We ran r2SCAN molecular dynamics on the recoil ejection of HfF(OH) from the surface of amorphous HfO2 with 6.7 OH per nm², then modified (added HF: 1.7 per nm²) (recoil: 10.69 eV to whole HfF(OH), direction: outward normal, Hf-O bonds to surface: 4, depth of group's Hf below highest atom: 2.06 Å, cell: 1.19 nm², temperature: 0 K, one trajectory) (remark: may be off, as the trajectory didn't conserve energy well; a learned potential made the glass) and found that its rise in potential energy 264.75 fs into the simulation is 7.52 eV and its rise in potential energy 343.86 fs into the simulation is 8.32 eV.
When an O atom (bonded to 1 Ga and 3 Zn at 1.88 to 2.02 Å) in amorphous ternary oxide containing gallium and zinc in a mole ratio of 1 to 5 (non-defective cell, melt-quench realization 7) is calculated with r2SCAN with semicore states (remark: such values missed their lab check; a learned potential made the glass), the ¹⁷O quadrupolar coupling constant C_Q is -3.34 MHz.
We ran PBEsol ΔSCF on r2SCAN geometries on an O atom (bonded to 2 Si at 1.61 to 1.66 Å with an angle of 134°; 2.6 Å from the defect's centre; 3.7 Å into the amorphous SiO2 from the electrode's outer plane) at an O vacancy (3.9 Å into the amorphous SiO2 from the electrode's outer plane) in a stack of sandwich of non-crystalline SiO2 between TiN(001) slabs (oxygen content raised by 1.7 atoms per nm²) (remark: atoms' shifts narrowly missed their lab check; one small model of the interface; the oxide's binding energies are probably too high) and found that its Fermi-level-referenced O 1s binding energy (calibrated with one measured line) is 532.52 eV.
We ran HISS on a regular Si atom (as a self-trapping site) near the interface of HfO2/SiO2 on Si(001) (model 2) (interface 2: first SiO2/HfO2 interface, depth in amorphous HfO2: 0.5 Å, nearest neighbors of site: 4 O) (remark: one site in one model; shallow levels aren't counted) and found that its charge state stable for all Fermi levels in the Si band gap is 0.00 e.
We ran r2SCAN+rVV10//rev-vdW-DF2 on the reaction Ni(Me-amd)2(g) + 2/5 (CH3)3CNH2(g) → Ni(s) + 16/5 CH3NHCHCH2(g) + 3/5 N2(g) (Me-amd: N,N'-dimethylacetamidinate) (remark: this method missed its lab check, putting depositions too far uphill) and found that its reaction energy from total electronic energies is 1.30 eV, its reaction Gibbs energy at 200 °C with all gaseous species at partial pressures of 1 bar is -0.58 eV, its reaction Gibbs energy at 300 °C with all gaseous species at partial pressures of 1 bar is -0.95 eV and its reaction Gibbs energy at 400 °C with all gaseous species at partial pressures of 1 bar is -1.32 eV.
We ran HSE06 on the point defect Sr_{In} in wurtzite InN in P6_3mc, hexagonal (remark: an unsure finite-size correction; this method missed its lab check on levels) and found that its E_ZPL (hole capture, initial charge -1) is 0.35 eV.
When W at the Σ9 (221)[1-10] symmetric tilt grain boundary in bcc Mo (substituting for Mo, 1.12 solute atoms per nm²) is calculated with r2SCAN + Landauer transport (remark: this method missed its lab check on pure metals' clean boundaries; the solute hardly binds there; the solute's site lies off the boundary plane; may not be converged), the added area-specific resistance vs. the undoped boundary is 0.004 fΩ m², the RA is 0.898 fΩ m², the R̄ is 51.8 % and the G/A (Landauer) is 0.5768 ×10¹⁵ S/m².
When Ir(C2H4)(ads) on (Al,Ir)-terminated IrAl(110) with AlCl(ads) already present at 5.9 nm⁻² (surface cell area 1.02 nm²) is calculated with optB88-vdW//rev-vdW-DF2 (remark: the same calculation in rev-vdW-DF2 missed its lab check on clean surfaces), the formation energy E_f with respect to solid iridium and gaseous CH4 and H2 is 0.42 eV and the change in adsorption energy relative to the clean surface (positive = weaker binding) is -1.78 eV.
We ran rev-vdW-DF2 on the elementary step Si2H6* → SiH3SiH2* + H* on Cl-covered Ru(0001) with 5.9 preadsorbed Cl atoms per nm² (surface cell area 1.02 nm²) (remark: this method missed its lab check on clean surfaces' barriers) and found that its transition-state level on the energy profile, with the gas-phase reactant as zero is -2.73 eV.
When the point defect V_{Hf} in ordered Hf0.5Zr0.5O2 in Pc, monoclinic (total magnetic moment 1 μB for q = -1 and 0 μB for q = -2) is calculated with HISS (remark: such values missed their lab check), the E_em for electron capture at q = -1 (vertical, if radiative) is 2.37 eV and the vertical photoionization energy for electron emission from charge state -2 is 5.72 eV.
We ran r2SCAN on InSb (space group F-43m) doped with 9.0×10²⁰ cm⁻³ Te occupying 6.25% of the Sb sublattice (periodically arranged neutral impurities, cell dimensions from r2SCAN+rVV10 for the undoped crystal, no spin-orbit interaction) (remark: not checked against measurements) and found that its E_V(doped) − E_V(undoped) with the host cores aligned is -0.114 eV, its retained spectral weight at the valence band maximum (VBM) is 97 %, its fraction of the valence band edge state on tellurium is 3.2 %, its dopant-induced CB edge shift (host-core reference) is -0.119 eV, its spectral weight retained by the conduction band edge is 99 % and its percentage contribution of tellurium to the conduction band minimum (CBM) is 2.2 %.
When an MFM capacitor at V = 0 (film: Pca21 HfO2 (001), both electrodes: TiN (111) with Ti termination) (8 cation planes thick, rock-salt TiN strained to fit the film, abrupt single-domain model, polarization counted from cubic fluorite, with 1 O added for each outermost cation at its top interface, at the top electrode) is calculated with TASK on r2SCAN+rVV10 geometries (remark: the same calculation in r2SCAN+rVV10 missed its lab check; includes any change in the interface's bonding), the electron barrier change ΔΦ_n upon polarization switching (away from the electrode minus toward it) is 0.89 eV.